formula; case; functional; remark; initial-state chemical shift of the O 1s binding energy from its mean in the defect-free film [eV]; O 1s BE shift (initial state only, same atom, defective minus pristine) [eV]
In-Ga-Zn oxide (amorphous, 1:1:4 metal atomic ratio); "O atom (bonded to 2 In, 1 Ga and 1 Zn; 3.93 Å from the defect) at an O vacancy holding two H (charge 0; as two H on metals; the missing O was bonded to 1 In and 3 Zn; nearest metals Zn at 1.9 Å, Zn at 2.1 Å, Zn at 2.3 Å, In at 2.6 Å and Zn at 3.1 Å)"; r2SCAN meta-GGA; "not checked against measurements; a learned potential made the glass; with the core hole its sign may differ"; 0.02; -0.03
In-Zn-O in the amorphous phase (In:Zn at. ratio 1:3); "O atom (neighbours Zn at 1.90 Å (which has 4 O), Zn at 1.95 Å (3 O), Zn at 2.03 Å (5 O), Zn at 2.06 Å (5 O); 3.19 Å from the defect) at an O vacancy holding one H (charge -1; as H on metal; the missing O was bonded to 1 In and 3 Zn; nearest metals Zn at 1.9 Å, Zn at 2.0 Å, Zn at 2.1 Å, In at 2.1 Å and Zn at 3.0 Å)"; r2SCAN meta-GGA; "not checked against measurements; a learned potential made the glass; it may ionize in a larger cell; metals trap two of the electrons, and in HSE06 such forms are almost never as stable as charge +1; without the cell's charged background, about 0.2 eV higher per unit of positive charge; with the core hole its sign may differ"; -0.82; -0.67
a-InGaZnO4 cooled at a rate of 3 × 10¹² K/s; "O atom (bonded to 1 In, 1 Ga and 1 Zn; 3.48 Å from the defect) at an O vacancy holding one H (charge -1; as H on metal; the missing O was bonded to 2 In and 1 Zn; nearest metals Zn at 1.4 Å, Ga at 1.5 Å, In at 2.4 Å, Zn at 2.9 Å and Zn at 3.5 Å)"; r2SCAN meta-GGA; "not checked against measurements; a learned potential made the glass; metals trap two of the electrons, and in HSE06 such forms are almost never as stable as charge +1; without the cell's charged background, about 0.2 eV higher per unit of positive charge; with the core hole its sign may differ"; 0.48; 0.18
In-Ga-Zn oxide (amorphous, 5:1:3 metal atomic ratio); "O atom (bonded to 2 In, 1 Ga and 1 Zn; 3.90 Å from the defect) at an O vacancy holding one H (charge -1; as H on metal; the missing O was bonded to 3 In and 1 Zn; nearest metals In at 1.7 Å, Zn at 2.1 Å, In at 2.5 Å, In at 2.6 Å and In at 3.4 Å)"; r2SCAN meta-GGA; "not checked against measurements; a learned potential made the glass; it may ionize in a larger cell; metals trap two of the electrons, and in HSE06 such forms are almost never as stable as charge +1; without the cell's charged background, about 0.2 eV higher per unit of positive charge; with the core hole its sign may differ"; 0.21; 0.25